GeBi$_{2}$Te$_{4}$, neutral Bi vacancy defect (Vac$_\text{Bi}$) (site 1 of 2) in a sheet, +1% in-plane biaxial strain, 28-atom supercell, referenced to the pure elements
functional: PET-OMat-S (machine-learned potential)
E$_{form}$: 0.88 eV

rock-salt CsCl (Fm-3m), neutral Cl interstitial, 32-atom cell, Cs-rich
functional: PET-OMat-S (machine-learned potential)
E$_{form}$: 3.90 eV

α-GaTe, neutral Te vacancy defect (Vac$_\text{Te}$) (site 3 of 3), 36-atom host supercell, Ga-rich regime
functional: PBE+D3(BJ)
E$_{form}$: 1.76 eV

Ge$_{2}$SiN$_{4}$ (I$\bar{4}$2d, no. 122), neutral Si on the Ge site (Si$_\text{Ge}$), relative to the pure elements, supercell of 28 atoms
functional: PBE
E$_{form}$: -2.21 eV

In3NPSb (P3m1), neutral P-on-Sb antisite, 24-atom cell, from the pure elements
functional: SCAN
remark: doubtful: it includes the strain energy of another functional's geometry
E$_{form}$: -0.71 eV

AlIn3N4 (P-43m), neutral O interstitial, 32-atom cell, from the pure elements
functional: PBEsol+D3(BJ)
remark: doubtful: it includes the strain energy of another functional's geometry
E$_{form}$: 0.28 eV

Au$_{2}$Ag (Immm, no. 71), neutral Ag vacancy defect (Vac$_\text{Ag}$), 27-atom host supercell, Ag-rich regime
functional: PBE
remark: doubtful: it includes the strain energy of another functional's geometry
E$_{form}$: 0.77 eV

shandite Co$_{3}$InSnS$_{2}$, neutral S on the In site (S$_\text{In}$), relative to the pure elements, supercell of 28 atoms
functional: PBE
remark: doubtful: it includes the strain energy of another functional's geometry
E$_{form}$: 0.92 eV

cubic diamond (C), neutral C self-interstitial (C$_\text{i}$), relative to the pure elements, supercell of 54 atoms
functional: SevenNet-l3i5 (machine-learned potential)
E$_{form}$: 8.93 eV

W2Se3Te (P-1), neutral Se vacancy (site 3 of 3), 24-atom cell, from the pure elements
functional: LDA
remark: doubtful: it includes the strain energy of another functional's geometry
E$_{form}$: 3.70 eV

SiGe$_{5}$N$_{8}$ (Pm, no. 6), neutral N vacancy defect (Vac$_\text{N}$) (site 6 of 8), relative to the pure elements, supercell of 28 atoms
functional: SevenNet-l3i5+D3(BJ) (machine-learned potential)
E$_{form}$: 2.77 eV

ScTaInC (P-6m2), neutral Sc vacancy, 32-atom cell, from the pure elements
functional: PBEsol
E$_{form}$: 4.54 eV

novgorodovaite (CaCH$_{2}$O$_{3}$Cl), neutral C self-interstitial (C$_\text{i}$), relative to the pure elements, supercell of 32 atoms
functional: r2SCAN+D4
remark: doubtful: it includes the strain energy of another functional's geometry
E$_{form}$: 4.29 eV

Mg$_{2}$SnGeO$_{6}$ (R3, no. 146), neutral Sn self-interstitial (Sn$_\text{i}$), relative to the pure elements, supercell of 40 atoms
functional: PBEsol
E$_{form}$: 6.54 eV

α-LiSiNO, neutral N vacancy defect (Vac$_\text{N}$), relative to the pure elements, supercell of 32 atoms
functional: MACE-MPA-0 (machine-learned potential)
E$_{form}$: 4.89 eV

Ge$_{3}$Si$_{7}$ (P1, no. 1), neutral Si vacancy defect (Vac$_\text{Si}$) (site 1 of 7), 30-atom host supercell, Ge-rich regime
functional: PBE
remark: doubtful
E$_{form}$: 3.18 eV

B4AlNSb4 (Cm), neutral Sb vacancy (site 4 of 4), 30-atom cell, from the pure elements
functional: r²SCAN
E$_{form}$: 4.93 eV

spinel Sc$_{2}$ZnS$_{4}$, neutral Sc vacancy defect (Vac$_\text{Sc}$), relative to the pure elements, supercell of 28 atoms
functional: PET-OMat-S (machine-learned potential)
E$_{form}$: 8.35 eV

TiNiAl4 (Amm2), neutral C interstitial, 36-atom cell, from the pure elements
functional: SevenNet-0 (machine-learned potential)
E$_{form}$: 0.29 eV

Ga$_{3}$P$_{2}$As (Cm, no. 8), neutral Li at an interstitial site (Li$_\text{i}$), relative to the pure elements, supercell of 36 atoms
functional: r²SCAN
E$_{form}$: 0.68 eV

GeSiN$_{2}$O (Cm, no. 8), neutral N vacancy defect (Vac$_\text{N}$) (next to 2 Ge and 1 Si), relative to the pure elements, supercell of 30 atoms
functional: PET-OMat-S (machine-learned potential)
E$_{form}$: 3.46 eV

MgCd$_{5}$S$_{3}$Se$_{3}$ (Pm, no. 6), neutral S vacancy defect (Vac$_\text{S}$) (site 3 of 3), relative to the pure elements, supercell of 24 atoms
functional: PBE
remark: doubtful: it includes the strain energy of another functional's geometry
E$_{form}$: 2.31 eV

InAlN2 (R-3m), neutral O interstitial, under -0.5% of biaxial strain in the (0001) plane (on the ordered crystal's own axes), 28-atom cell, from the pure elements
functional: PBE+D3(BJ)
remark: doubtful: it includes the strain energy of another functional's geometry
E$_{form}$: 1.03 eV

Ba$_{5}$Al$_{5}$Pb (P$\bar{6}$m2, no. 187), neutral Al vacancy defect (Vac$_\text{Al}$) (4-fold site), relative to the pure elements, supercell of 33 atoms
functional: MACE-MPA-0 (machine-learned potential)
E$_{form}$: 1.26 eV